{"formula": "Ag2 Mg1 Sb1", "sg": "I4/mmm, tetragonal", "xc": "r2SCAN", "L*": 78, "a* (CIELAB colour)": 4, "CIE b*": 1, "CIE 1976 a,b chroma": 4}
{"formula": "NaCdPSe4", "sg": "I-4", "xc": "r2SCAN + SOC", "valence-band spin splitting [meV]": 8, "valence-band linear Rashba/Dresselhaus spin-splitting coefficient [eV Å]": 0.14, "conduction band spin-splitting energy [meV]": 0.00}
{"formula": "CsPtGa", "sg": "Cmme", "xc": "HSE06", "theoretical E_gap [eV]": 0.00}
{"formula": "Co2 Fe3 O24 P6 Ti1", "sg": "R3, rhombohedral", "xc": "r2SCAN+U", "V/N [Å3/atom]": 11.9}
{"formula": "Ag2 Ca1 Ga4 Y1", "sg": "Amm2, orthorhombic", "xc": "r2SCAN", "electric field gradient V_zz at Ca [×10²¹ V/m²]": -0.58, "asymmetry parameter η of the Ca EFG tensor": 0.31, "Ca quadrupolar coupling magnitude [MHz]": 0.576, "highest zero-field quadrupole resonance frequency of the Ca nuclei [MHz]": 0.122, "electric field gradient V_zz at Y [×10²¹ V/m²]": 1.05, "asymmetry parameter η of the Y EFG tensor": 0.87}
{"formula": "Ir1 La2 Zn2", "sg": "C2/m, monoclinic", "xc": "r2SCAN", "ε_2 at 0.5 eV excluding the intraband (Drude) term": 71, "ε_2 at 0.75 eV excluding the intraband (Drude) term": 48, "ε_2 at 1 eV excluding the intraband (Drude) term": 38, "ε_2 at 1.25 eV excluding the intraband (Drude) term": 31, "ε_2 at 1.5 eV excluding the intraband (Drude) term": 26, "ε_2 at 2 eV excluding the intraband (Drude) term": 14}
{"formula": "Rb2Al2O(AsO4)2", "sg": "P-1", "xc": "r2SCAN", "⟨q_Bader⟩(Rb) [e]": 0.90, "⟨q_Bader⟩(Al) [e]": 2.58, "⟨q_Bader⟩(As) [e]": 2.85, "⟨q_Bader⟩(O) [e]": -1.41}
{"formula": "Cs4 O6 Os1", "sg": "R-3c, rhombohedral", "xc": "r2SCAN", "V/N [Å3/atom]": 22.5}
{"formula": "Pb2EuAl3O8", "sg": "Pn-3m", "xc": "r2SCAN shifted to the HSE06 gap", "589 nm absorption coefficient due to k-conserving transitions [per μm]": 0.00, "photovoltaic efficiency limit of a 0.5 μm film from direct optical transitions [%]": 6.4}
{"formula": "double perovskite Sr2YbIrO6", "xc": "r2SCAN", "saturation magnetization [T]": 0.26, "spin polarization at the Fermi level [%]": -100}
{"formula": "AgSnTeSe", "sg": "R-3m", "xc": "r2SCAN+rVV10", "ε_2 at 3 eV excluding the intraband (Drude) term": 11, "ε_2 at 5 eV excluding the intraband (Drude) term": 8.2}
{"formula": "C1 N1 O2 Y4", "sg": "I4/mmm, tetragonal", "xc": "r2SCAN", "V/N [Å3/atom]": 14.7}